crystal, space group, system, theory, remark, result
Al2AsSb, P4/mmm, at 1 gigapascals, PBEsol, without LO-TO splitting, top optical phonon 284 cm⁻¹
InAl3Sb4, Pmm2, -, PBEsol, -, volume 28.9 Å³ per atom